According to GGA-PBEsol, Li₂EuGeS₄(100) surface (space group I-42m) (d_slab = 9.7 Å) has an E_surf of 0.5 J/m2.